DFT results

According to r²SCAN, an O atom (bonded to 3 In and 1 Ga; to 2 In and 1 Ga without the defect; 2.85 Å from the defect) at interstitial H (charge -1; as a hydroxyl; nearest metals Ga at 2.5 Å, Ga at 2.6 Å, In at 2.6 Å, Ga at 2.8 Å and In at 2.8 Å) in amorphous indium gallium oxide with an atomic In:Ga ratio of 1:2 (remark: not checked against measurements; a learned potential made the glass; metals trap two of the electrons, and in HSE06 such forms are almost never as stable as charge +1; includes a lasting rearrangement of the glass; without the cell's charged background, about 0.2 eV higher per unit of positive charge; with the core hole its sign may differ) has an O 1s binding energy shift without final-state effects, relative to the O average in the defect-free film of 0.45 eV and a defect-induced initial-state shift in the O 1s binding energy of the same atom of 0.18 eV. According to HSE06 on r2SCAN+rVV10 geometries, a parallel bilayer of GaSe-type GaTe in AbbA BccB stacking (bottom-up stacking notation, uppercase anions) (remark: not checked against measurements) has a calculated energy gap of 1.66 eV. At the GGA-PBEsol level, the band of the O-H stretch of weakly hydrogen-bonded OH bonded to Hf and Si (one mode per cell) at the reacting site after the step O-HfI3* + H2S → O-HfI2(SH)* + HI (earlier: HfI4 binds at O-H and loses I as HI) on SiO2(101) (α-cristobalite, 4.9 single silanols/nm²) (cell covering 1.6 square nanometres) (remark: such values missed their lab check in r2SCAN+rVV10; the product may have lower forms) shows a wave number (harmonic) of 3333 cm⁻¹. According to r2SCAN on r2SCAN+rVV10 geometries, a Br atom (bonded to Al of the surface) of reacted HBr (split into Br (on Al) and H (on O)) on bare amorphous Al2O3 (coverage 0.90 per nm²) (remark: one small patch, and a learned potential made the glass; other products may be lower) has a Bader charge on Br in the ground state of -0.80 e, a QTAIM charge of Br in the presence of the core hole, including the hole's charge of 0.06 e and an increase in the adsorbate's Bader electron population with the core hole (an overestimate of the charge transfer) of 0.14. At the r2SCAN with a full core hole level, an O atom (neighbours Ga at 1.90 Å (which has 4 O), Zn at 2.03 Å (4 O), In at 2.08 Å (4 O), In at 2.41 Å (5 O); 2.58 Å from the defect) at an O vacancy (charge +2; the missing O was bonded to 4 In; nearest metals In at 2.0 Å, In at 2.3 Å, In at 2.3 Å, In at 2.4 Å and Ga at 3.8 Å) in amorphous In-Ga-Zn-O (In:Ga:Zn = 2:3:1) (remark: such values missed their lab check; a learned potential made the glass; includes a lasting rearrangement of the glass) shows an O K-edge onset energy relative to that of the same atom in the defect-free cell of 0.02 eV and an E_centroid(with defect) − E_centroid(without defect) for the same atom's O K-edge absorption of -0.24 eV. According to r2SCAN-D4//ωB97X-D3(BJ), the gas-phase dissociation BMe2(dmae) → BMe2 + dmae (dmae: 2-dimethylaminoethoxo) (remark: not checked against measurements) has a bond strength (BDE, 0 K) of 5.34 eV. At the RPBE + harmonic transition-state theory on rescaled r2SCAN geometries and vibrations level, migration of the Br interstitial in Al3Ru2 in I4/mmm (highest-D direction, (001) in-plane) (remark: not checked against measurements; the small cell strains the interstitial, raising its energy; the small cell strains the saddle, raising its energy; most of the impurity would be trapped at vacancies, so a measured diffusivity would be lower; reaching this path from the most stable site may cost more) shows a log10 of the diffusion coefficient in m²/s at 100 °C of -32.0, a log10 of the diffusion coefficient in m²/s at 400 °C of -20.4, a log10 of the diffusion coefficient in m²/s at 800 °C of -15.1, a diffusion Ea (local Arrhenius slope, 400 °C) of 1.92 eV and a log₁₀[D₀/(m² s⁻¹)] at 400 °C of -6.1. According to HSE, a Sc-for-Si substitution (Sc(Si)) in zinc-blende silicon carbide (global-minimum configuration found for each charge state) (remark: not checked against measurements) has a ΔE^f (q = -1, EF = Ev, hydrostatic, ΔV/V0 = -1.5%) of 222 meV, a ΔE^f (q = -1, EF = Ev, hydrostatic, ΔV/V0 = +1.5%) of -218 meV, a formation energy shift for q = -1 at EF = EV under -2% in-plane biaxial strain on (001), energetically preferred orientation of 280 meV, a formation energy shift for q = -1 at EF = EV under +2% in-plane biaxial strain on (001), energetically preferred orientation of -562 meV, a change in defect formation energy at -1% strain under uniaxial stress along [110] for charge state -1, most favorable orientation, Fermi level at the VBM of 29 meV and a change in defect formation energy at +1% strain under uniaxial stress along [110] for charge state -1, most favorable orientation, Fermi level at the VBM of -148 meV. At the HSE level, interstitial N in monoclinic ZrO2 in P21/c (net spin 0 μB at charge +1 and 1 μB at charge 0, in a metastable form at charge +1) (remark: a lower electronic state was found; one charge is never the lowest (negative U); the carrier changes its orbital on the way; one vibration describes it poorly; from an extrapolated curve; such barriers missed their lab check, and real ones can be far lower) shows a classical barrier to electron trapping by the defect in charge state +1, from configuration-coordinate curves of 0.36 eV. According to ωB97X-D3(BJ), the transition state for the gas-phase protolysis reaction Nb(NH2)2Cl3 + NH3 → Nb(NH2)3Cl2 + HCl (reaction path with 2S+1 = 1) has a forming H–Cl bond length of 1.46 angstrom and a Mayer bond order of the developing hydrogen–chlorine bond of 0.66. According to PBEsol on r2SCAN+rVV10 geometries, a short-circuited thin-film capacitor of (001)-oriented P4mm PbTiO3 contacted by the RuO2 planes of two SrRuO3(001) electrodes (17 cation planes thick, ending in PbO, cubic perovskite SrRuO3 strained to fit the film, abrupt single-domain model, with La in place of all the outermost cations at its top interface, polarized away from the top interface, reached by spontaneous reversal from the opposite polarity) (remark: not checked against measurements; sensitive to spin; carriers spilled into the film in r2SCAN+rVV10, so barriers and fields reflect a pinned band edge, not the interface; a band edge is near the Fermi level in r2SCAN+rVV10, so carriers may spill into the film in the reference capacitor) has a shift of the top interface's electron barrier from the stoichiometric interface's (with the stoichiometric capacitor polarized the opposite way) of 0.64 eV. At the LAK on r2SCAN geometries level, Zn2SnO4 (P4122) with 1.56% of the O atoms replaced by Cl (7.7×10²⁰ cm⁻³) (periodic array of neutral dopants, site beside 3 Zn and 1 Sn, at the undoped r2SCAN lattice, no spin-orbit coupling) (remark: not checked against measurements) shows a folding-corrected band slope dE/dk at the Fermi surface relative to the undoped band's of 0.99, a fraction of spectral weight remaining in the unfolded band at the Fermi surface (FS) of 98 %, a Cl contribution to the band at the Fermi level of 0.9 % and a wavefunction weight of the undoped band on the replaced atom at kF of 0.8 %. According to rev-vdW-DF2, AlI on the Al/Rh-terminated (110) surface of RhAl at an initial P coverage of 7.9 atoms nm⁻² (1.01 nm² of surface per periodic cell) (remark: this method missed its lab check on clean surfaces; the surface itself rearranges; the layer rearranges into a lower form than its reference; the search may have missed a lower arrangement of the layer) has an energy of adsorption (negative = exothermic) of -2.34 eV and a ΔΔE_ads vs. clean surface (positive = weaker binding) of 0.77 eV. According to HSE06 ΔSCF on r2SCAN+rVV10 geometries, a C atom (bonded to 3 F and C; C-F 1.33 to 1.35 Å, C-C 1.55 Å) of intact adsorbed hexafluoroacetylacetone (enol) on bare β-Ga2O3(010) (coverage 0.73 per nm²) (remark: its lab check passed, but had no case like this; the surface is metastable, as it has a lower form; at best metastable, as a reacted form is lower; a bond of the surface opens) has an EB(C 1s) (adsorbate-free surface E_vac = 0, calibrated to one experimental line) of 298.04 eV. According to PBEsol on r2SCAN+rVV10 geometries, a shorted parallel-plate capacitor made of (0001)-oriented WZ Al0.67Sc0.33N and (111)-oriented, titanium-terminated TiN electrodes (8 cation planes thick, ordered alloy with zigzag chains of the rarer cation, rock-salt TiN strained to fit the film, abrupt single-domain model, with 1 N removed and 1 O added for each outermost cation at its top interface) (remark: not checked against measurements; the electrode is strained by up to 5.6%; a band edge is near the Fermi level in r2SCAN+rVV10, so carriers may spill into the film; such voltages were far off in lab checks, mostly with the wrong sign) has a built-in potential at zero displacement field (top minus bottom electron barrier) of -0.51 V. According to DD-r2SCAN, a Ba-for-Hf substitution next to H at an interstitial site (Ba(Hf)–H(i)) in monoclinic hafnium oxide in P21/c (spin magnetic moments of 0 and 1 μB in charge states +1 and 0, respectively) (remark: one charge is never the lowest (negative U); from an extrapolated curve; such values missed their lab check) has a reorganisation energy λ for q = +1, starting at the q = 0 equilibrium geometry of 2.64 eV and a S (q = +1, from the q = 0 geometry) of 53. At the ωB97M-V/SMD//B3LYP-D4 level, the intermediate in the aqueous cleavage of the B-O bond of B(OH)2-OSi(OH)3 (a cluster model of borosilicate glass) by HF2⁻ (2 further explicit waters, etchant at 1 mol/L, associative path; at this point: adduct) shows a Wiberg bond index of the B–O bond to the leaving group of 0.80, an IAO atomic charge at the B centre of 0.95 e, an IAO charge q(O) of the leaving atom of -0.92 e and a bond order (Wiberg) of the new B–F linkage of 0.69. According to r²SCAN, vacancy-assisted Zr migration in niobium disilicide in P6222 (substitutional on the Nb site, paired with V_Nb) (remark: this method missed its lab check; an upper bound) has an activation energy for diffusion with a frozen-in vacancy concentration of 4.74 eV. At the r2SCAN with HSE06 band edges level, a Bi-for-Zn substitution (Bi(Zn)) in ordered Mg0.5Zn0.5O in Pmc21 (chemically ordered alloy) (remark: spin-orbit coupling matters here, and is left out; a charge may not be stable; an unsure finite-size correction; the host's gap may be too narrow) shows a (2+/3+) triple donor level above the valence band of 0.19 eV and a (2+/3+) triple donor level below the conduction band of 3.67 eV. According to DD-RSH-CAM, a Sn-for-P substitution (Sn(P)) in ordered Ga0.25Al0.75P in P-43m (chemically ordered alloy) (remark: this method missed its lab check) has a (0/+) donor level above the valence band of 0.64 eV, a (0/+) donor level below the conduction band of 1.82 eV, a (-/0) acceptor level above the valence band of 1.18 eV and a (-/0) acceptor level below the conduction band of 1.29 eV. At the LC-ωPBE + transition-state theory with a kT/h prefactor level, a regular Si-O bond near the interface of SiO2 on GaN(1-100) (1.3 Å into the amorphous SiO2 from interface 1, total charge 0, reaction: among the atoms of Si-O + a free H atom, a step that forms O-H) (remark: one path at one site in one model; a more direct path may be much lower; not checked against measurements) shows a log₁₀ of the forward reaction rate (s⁻¹) including zero-point energy at 125 °C of -5.8 and a log₁₀ of the forward reaction rate (s⁻¹) including zero-point energy at 400 °C of 2.1. At the rev-vdW-DF2 level, TaCl5* ⟶ TaCl4* + Cl* on a 7.2 nm⁻² Cl-precovered, Al-terminated Al3Ta(110) surface (1.4 nm² of surface per periodic cell) (remark: this method missed its lab check on clean surfaces' barriers; the barrier may be far too high, as the path may not begin at the reactant's lowest pose; the surface itself rearranges; counts from the reactant's rearranged layer; may include a further rebuilding of the surface; DFT didn't follow the whole path) shows an apparent activation barrier, referenced to the gas-phase reactant of 0.55 eV. At the RPBE-D3//r2SCAN+rVV10 level, SiH3(NMe2) adsorbed on fluorinated hexagonal La2O3(0001), with 15.0 F per nm² (adsorbed without dissociation, 0.83/nm²) (remark: not checked against measurements; one of several forms of this termination; the surface is metastable, as it has a lower form) shows an adsorption energy, defined as E(adsorbate/surface) − E(surface) − E(free adsorbate) of -0.86 eV. According to r²SCAN, an H-treated OSi2≡Si dangling bond near the interface of the Hf0.5Zr0.5O2/SiO2 bilayer on Si(001) (d = 0.5 Å into Si, interface 4: lower Si(001)/SiO2) (remark: one site in one model; shallow levels aren't counted; a lower structure may be missing) has a thermodynamically stable charge state across the entire band gap of Si of 0.00 e. At the DD-PBE0 level, a substitutional H on an O site in amorphous indium silicon oxide (In/Si = 14/1) (averaged over sites, EF = CBM, ½O2 and ½H2 references) (remark: a learned potential made the glass; not checked against measurements) shows a defect formation energy, q = +1 of 2.93 eV. At the optB86b-vdW on r2SCAN geometries level, vacancy-assisted Zn migration in zirconium carbide in Fm-3m (Zr-substitutional, in a pair with V_Zr, rich limits at Δμi = 0 or zero vacancy formation energy, whichever is reached first, without other compounds) (remark: the same calculation in r2SCAN missed its lab check; a lower path may be missing; diffusion in real samples may be far faster) shows an activation energy for diffusion including vacancy formation in the zirconium-rich limit of 9.08 eV and an activation energy for diffusion including vacancy formation in the carbon-rich limit of 7.89 eV. According to DD-PBE0, O vacancy in amorphous In–Hf–O with a cation ratio In:Hf of 5:1 (EF at the CBM, referenced to ½O2) (remark: a learned potential made the glass; not checked against measurements; some of its traps are shallow in r2SCAN, and may ionise in a larger cell) has a standard deviation of the formation energy over sites, charge state 0 of 0.48 eV. According to r²SCAN, O-vacancy defect near the interface of an amorphous HfO2 film on amorphous SiO2 (2.0 Å into the a-HfO2 from interface 1) (remark: one site in one model; a metastable level in HSE06; a nearby site is lower; a lower state of another sort isn't counted; the same calculation in HSE06 missed its lab check) has a +1/0 trap level above the valence band edge of amorphous HfO2 of 2.98 eV. At the harmonic transition-state theory on r2SCAN+rVV10//rev-vdW-DF2 level, the SiH3CH3* → CH3* + SiH3* step on a mixed Ni/Si-terminated NiSi(111) slab carrying 1.7 co-adsorbed CH2CHCH2 per nm² (1.16 nm² of surface per periodic cell) (remark: the same calculation in rev-vdW-DF2 missed its lab check on clean surfaces' barriers) shows a log10 k_fwd (s⁻¹) at 200 °C of 3.3, a log10 k_fwd (s⁻¹) at 300 °C of 4.4, a log10 k_fwd (s⁻¹) at 400 °C of 5.3, a log10 of the reverse rate constant in s⁻¹ at 300 °C, per site at unit coverages of -6.9 and a log10 of the reactive sticking probability at 300 °C, assuming no blocking by the layer of -7.1. At the optB88-vdW//rev-vdW-DF2 level, SiCH3/TaSi2(10-12) (Si-terminated, Si precoverage 11.8 nm⁻²) (1.53 nm² of surface per periodic cell) (remark: the same calculation in rev-vdW-DF2 missed its lab check on clean surfaces; the surface itself rearranges) shows a formation energy referenced to gas-phase CH4, SiH4 and H2 of -0.11 eV and a ΔΔE_ads vs. clean surface (positive = weaker binding) of 0.31 eV. At the ωB97X-D3(BJ) level, the gas-phase reaction between MoOF4 and N2H4 yielding the addition product Mo(NH2NH)(OH)F4 shows an entropy of reaction at 298 K and 1 bar of -171.9 J/(mol K) and a ΔZPE of reaction of 7.2 kJ mol⁻¹. At the r2SCAN with half a core hole level, an O atom (neighbours In at 2.12 Å (which has 6 O), In at 2.16 Å (5 O), In at 2.20 Å (7 O), In at 2.27 Å (6 O)) in amorphous In-Ga oxide (In:Ga = 2:1) (defect-free, quenched sample 2, 1 eV broadening, energy scale calibrated to ZnO's measured peak) (remark: such values missed their lab check; a learned potential made the glass) shows an oxygen K-edge XAS onset (0.25 Mb cross-section threshold) of 531.55 eV, an absorption-weighted mean photon energy ⟨E⟩ at the O K edge from 528 to 548 eV of 538.67 eV, an O K-edge XANES peak energy (peak 1 of 3) of 533.4 eV, an O K-edge absorption peak energy (2nd of 3 peaks) of 538.2 eV and a photon energy at the 3rd of 3 O K-edge absorption maxima of 545.2 eV.